Computed values

Task: estimate the DFT-PBEsol result for perovskite BaTiO₃:Nd,Al (1 Nd_Ba + 1 Al_Ti per 8 f.u.) (space group R3m, single quasi-random configuration, relaxed stress-free cell) (remark: not checked against measurements; 4f levels left out).
Answer: calculated band-gap energy 2.15 eV

Q: What does LDA on PBEsol geometries give for oxygen atoms inserted at random interstitial positions in Mo₃Si (trimolybdenum silicide) in Pm-3n, cubic (concentration of 3.1 per 100 host sites) (remark: the interstitials may not be on their most stable site)?
A: The N(E_F) is 0.48 states/(eV atom).

Q: What does PBE0-D3(BJ)/SMD//B3LYP-D4 give for aqueous-phase scission of the silicon–germanium bond in Si(OH)₂F-GeH₃ (a molecular model for SiGe) by HF (explicit solvation by 3 further H2O, 1 mol dm⁻³ etchant, by an associative mechanism) (remark: this method missed its lab check; in ωB97M-V/SMD it lies below a neighboring minimum, so is no barrier from that side)?
A: The relative free energy of TS3 (2 H transfers, 25 °C, isolated reactants = 0) is 39.4 kJ mol⁻¹.

Task: estimate the LAK on r2SCAN geometries result for an In atom (bonded to 3 O and 2 H; to 5 O without the defect; 1.85 Å from the defect) at an O vacancy holding two H (charge 0; as two H on metals; the missing O was bonded to 2 In and 1 Ga; nearest metals In at 1.8 Å, Ga at 2.0 Å, In at 2.9 Å, Zn at 3.1 Å and In at 3.3 Å) in a-InGaZnO (In:Ga:Zn = 3:1:1) (remark: such values missed their lab check, which had only other elements; a learned potential made the glass; includes a lasting rearrangement of the glass).
Answer: C_Q(¹¹⁵In) 370 MHz

Task: estimate the PBE0-D3(BJ)/SMD//B3LYP-D4 with no outer waters result for the aqueous conversion of [Mn(C3H3O4)(H2O)4]⁺ (octahedral, sextet, ligand bound by 2 carboxyl O, protonated at carboxyl O) to [Mn(C3H3O4)(H2O)5]⁺ (octahedral, sextet, ligand bound by 1 carboxyl O, protonated at carboxyl O) (balanced by liquid water; ligand, in any protonation state: malonate) (remark: not checked against measurements).
Answer: ΔG°(25 °C) 1.7 kJ mol⁻¹

Q: What does B3LYP-D4/C-PCM give for the first transition state for Ge-Si bond cleavage by HF with H₃O⁺ in the SiGe cluster model Ge(OH)₃-SiH₃ in water (3 further explicit waters, etchant at 1 mol/L, its parts already together, associative path; at this point: Ge-F forms and 2 H transfers)?
A: The Ge–Si(leaving group) distance is 2.388 Å, the magnitude of the imaginary vibrational frequency is 170 1/cm, the length of the partially formed Ge-F bond is 2.287 Å and the angle θ between the incipient bond and the bond to the leaving group (LG) is 80 °.

Q: What does RPBE on rescaled rev-vdW-DF2 geometries give for Ir_Mo defect 2.4 Å beneath the Si-terminated hexagonal MoSi₂(10-11) surface (remark: the same calculation in rev-vdW-DF2 missed its lab check on pure metals)?
A: The substitution energy E_sub (Ir on the Mo site, elemental solid reference states) is -0.06 eV and the segregation energy relative to the equivalent site 4.6 Å below the surface (negative if this site is favored) is -0.64 eV.

Q: What does DFT-r2SCAN give for (100) cleavage with Cr replacing Mo atoms at the fracture plane in Mo (molybdenum) in Im-3m, cubic (2.52 Cr atoms/nm² (1 per 4 primitive surface cells), charge-neutral supercell, cleaved between atomic layers 1.58 Å apart) (remark: not checked against measurements; r2SCAN probably overstates the clean faces' magnetism)?
A: The change in rigid work of separation per Cr atom relative to the pure crystal is -1.33 eV, the ideal cleavage strength (rigid separation) is 40.3 GPa and the peak traction change Δσ_max/σ_max,0 relative to the pure crystal is -6.1 %.

Q: What does rev-vdW-DF2 give for Ni(PF₃) adsorbed on Ni-terminated δ-Ni₂Si(100) (axes b < a < c) precovered with 1.9 PF₃ per nm² (surface cell area 1.05 nm²)?
A: The nearest surface Si distance from adsorbate Ni is 2.33 Å, the shortest Ni(adsorbate)–Ni(surface) bond length is 2.38 Å, the Ni–P bond length in the adsorbate is 2.08 Å and the F–P bond length in the adsorbate is 1.58 Å.

Task: estimate the r2SCAN with a full core hole result for an O atom (neighbours Ga at 1.85 Å (which has 4 O), In at 2.06 Å (4 O), Zn at 2.06 Å (4 O); 3.37 Å from the defect) at an O vacancy (charge +2; the missing O was bonded to 1 In, 1 Ga and 1 Zn; nearest metals Ga at 2.0 Å, Zn at 2.3 Å, In at 2.8 Å, Ga at 3.1 Å and Zn at 3.1 Å) in a-InGaZnO (In:Ga:Zn = 1:4:1) (broadened by 1 eV, energy scale aligned to the experimental peak of ZnO) (remark: such values missed their lab check; a learned potential made the glass; includes a lasting rearrangement of the glass).
Answer: oxygen K-edge XAS onset (0.25 Mb cross-section threshold) 531.31 eV, centroid energy of the O K-edge absorption spectrum between 528 and 548 eV 538.40 eV, X-ray absorption peak energy E_p (O K edge, 1st of 4 peaks) 534.3 eV, O K-edge absorption peak energy (2nd of 4 peaks) 536.7 eV, O K-edge photoabsorption peak location (no. 3 of 4) 538.4 eV and X-ray absorption peak energy E_p (O K edge, 4th of 4 peaks) 542.1 eV

Task: estimate the DD-r2SCAN result for the Pt–Bi complex (Pt_Si–Bi_Si) in c-silicon (total magnetic moment 0 μB for q = +1 and 1 μB for q = 0) (remark: the spin is unsure).
Answer: (+1/0) charge transition level above the VBM 0.49 eV and (+1/0) charge transition level below the CBM 0.66 eV

Q: What does LAK on r2SCAN geometries give for a Ga atom (with a share of the trapped electrons; neighbours O at 1.87, 1.97 and 2.02 Å; nearest metal Ga at 2.54 Å; 1.38 Å from the defect) at an O vacancy holding one H (charge -1; as H on metal; the missing O was bonded to 2 Ga and 1 Zn; nearest metals Ga at 1.4 Å, Ga at 1.8 Å, Zn at 2.8 Å, Ga at 3.2 Å and Ga at 3.3 Å) in amorphous gallium zinc oxide with an atomic Ga:Zn ratio of 5:1 (remark: such values missed their lab check; a learned potential made the glass; metals trap two of the electrons)?
A: The gallium-71 quadrupolar coupling C_Q is -26.2 MHz and the asymmetry parameter η of the electric field gradient tensor is 0.63.